Computed values

WC gives BiGd (001) (No. 225) (12.6 Å film) a magnetization M of 3.49 μ_B/atom.

BEEF-vdW predicts that Zn5Co6Hf (010) (No. 65) (6.1 Å film) has a magnetization M of 0.30 μ_B/atom.

LDA predicts that CoRh (No. 123) has a magnetization M of 0.76 μ_B/atom.

PBEsol predicts that CuSr2P2O8 (001) (No. 12) (12.6 Å film) (remark: not the ground state) has a magnetization M of 0.08 μ_B/atom.

PBEsol+SOC gives scheelite-type UGeO4 a magnetization M of 0.28 μ_B/atom.

PBEsol gives Cu3Ni7 (110) (No. 12) (10.1 Å film) a magnetization M of 0.36 μ_B/atom.

r²SCAN gives a (100) film of Sr2Ni3 (about 8 Å thick, with Ba for the outermost Sr) (remark: doubtful: the cell isn't fully relaxed) a magnetization M of 0.17 μ_B/atom.

HSE06 predicts that a slab cut parallel to the (110) plane of AlCuCoIr (about 8 Å thick, with Ru for the outermost Al) has a magnetization M of 0.84 μ_B/atom.